Computed values

| formula | space group | method | result |
|---|---|---|---|
| ReTmBa2O6 | Fm-3m | r2SCAN | ħω_p (intraband, unscreened) 1.86 eV; lowest plasmon energy 0.93 eV; extent of the optically clear region above the plasmon energy 2.52 eV; solar absorptance αs (opaque) 83 %; daylight transmission at 10 nm thickness 96 %; average interband ε₂ between 800 and 2500 nm 0.13 |
| PdRh2Zr3 | Cmmm | r2SCAN | ħω_p (intraband, unscreened) 5.79 eV; minimum unscreened plasma energy over polarizations 5.00 eV; lowest plasmon energy 11.56 eV; plasmonic figure of merit −ε′/ε″ at 633 nm 0.59; solar absorptance αs (opaque) 37 %; daylight transmission at 10 nm thickness 45 % |
| ZnSc6Se5 | C2/m | r2SCAN | ħω_p (intraband, unscreened) 3.40 eV; minimum unscreened plasma energy over polarizations 3.29 eV; lowest plasmon energy 17.90 eV; plasmonic figure of merit −ε′/ε″ at 633 nm 0.17; solar absorptance αs (opaque) 54 %; daylight transmission at 10 nm thickness 49 % |
| AlGaY2C | P4/mmm | r2SCAN | ħω_p (intraband, unscreened) 3.14 eV; lowest plasmon energy 14.60 eV; plasmonic figure of merit −ε′/ε″ at 633 nm 0.14; solar absorptance αs (opaque) 44 %; daylight transmission at 10 nm thickness 22 %; spectral extent of optical hyperbolicity 0.00 eV |
| Au5AgSi | P4/mmm | r2SCAN | ħω_p (intraband, unscreened) 7.45 eV; minimum unscreened plasma energy over polarizations 7.03 eV; plasmonic figure of merit −ε′/ε″ at 633 nm 1.6; solar absorptance αs (opaque) 23 %; daylight transmission at 10 nm thickness 40 %; spectral extent of optical hyperbolicity 0.00 eV |
| YbNiCu4 | F-43m | r2SCAN | ħω_p (intraband, unscreened) 3.70 eV; lowest plasmon energy 10.36 eV; plasmonic figure of merit −ε′/ε″ at 633 nm 0.55; solar absorptance αs (opaque) 34 %; daylight transmission at 10 nm thickness 26 %; average interband ε₂ between 800 and 2500 nm 50 |
| Mg2CeSi2 | P4/mmm | r2SCAN | ħω_p (intraband, unscreened) 1.60 eV; minimum unscreened plasma energy over polarizations 1.39 eV; lowest plasmon energy 14.39 eV; solar absorptance αs (opaque) 46 %; daylight transmission at 10 nm thickness 22 %; spectral extent of optical hyperbolicity 0.00 eV |
| Bi4AuPt3Sr2 | P-4m2 | r²SCAN+rVV10 | ħω_p (intraband, unscreened) 3.86 eV; minimum unscreened plasma energy over polarizations 2.74 eV; lowest plasmon energy 11.69 eV; plasmonic figure of merit −ε′/ε″ at 633 nm 0.23; solar absorptance αs (opaque) 43 %; daylight transmission at 10 nm thickness 34 % |
| Ba3Pd9Sn2 | Immm | r2SCAN | ħω_p (intraband, unscreened) 2.93 eV; minimum unscreened plasma energy over polarizations 1.39 eV; plasmonic figure of merit −ε′/ε″ at 633 nm 0.09; solar absorptance αs (opaque) 45 %; daylight transmission at 10 nm thickness 33 %; spectral extent of optical hyperbolicity 0.00 eV |
| Hf3Ir2PdAl3 | P-62m | r2SCAN | ħω_p (intraband, unscreened) 3.49 eV; minimum unscreened plasma energy over polarizations 1.72 eV; lowest plasmon energy 17.74 eV; solar absorptance αs (opaque) 45 %; daylight transmission at 10 nm thickness 21 %; spectral extent of optical hyperbolicity 0.24 eV |
| Ga3Nb2 | Fdd2 | r2SCAN | ħω_p (intraband, unscreened) 3.54 eV; minimum unscreened plasma energy over polarizations 3.43 eV; lowest plasmon energy 17.67 eV; solar absorptance αs (opaque) 46 %; daylight transmission at 10 nm thickness 25 %; spectral extent of optical hyperbolicity 0.00 eV |
| Al2Ir2Sr | I4/mmm | r2SCAN | ħω_p (intraband, unscreened) 4.47 eV; minimum unscreened plasma energy over polarizations 3.84 eV; lowest plasmon energy 15.65 eV; solar absorptance αs (opaque) 41 %; daylight transmission at 10 nm thickness 19 %; spectral extent of optical hyperbolicity 0.00 eV |
| Mo2W | Cmcm | r2SCAN | ħω_p (intraband, unscreened) 7.91 eV; minimum unscreened plasma energy over polarizations 7.85 eV; lowest plasmon energy 10.93 eV; solar absorptance αs (opaque) 35 %; daylight transmission at 10 nm thickness 15 %; spectral extent of optical hyperbolicity 0.00 eV |
| InPd6Ge | P4/mmm | r2SCAN | ħω_p (intraband, unscreened) 3.92 eV; minimum unscreened plasma energy over polarizations 3.87 eV; plasmonic figure of merit −ε′/ε″ at 633 nm 0.23; solar absorptance αs (opaque) 37 %; daylight transmission at 10 nm thickness 14 %; spectral extent of optical hyperbolicity 0.00 eV |
| CsCl-type RuSi | Pm-3m | r2SCAN | ħω_p (intraband, unscreened) 5.80 eV; solar absorptance αs (opaque) 48 %; daylight transmission at 10 nm thickness 36 %; average interband ε₂ between 800 and 2500 nm 9.0 |
| Zr2ScC2 | Immm | r2SCAN | ħω_p (intraband, unscreened) 3.37 eV; minimum unscreened plasma energy over polarizations 3.09 eV; lowest plasmon energy 16.29 eV; solar absorptance αs (opaque) 55 %; daylight transmission at 10 nm thickness 38 %; spectral extent of optical hyperbolicity 0.00 eV |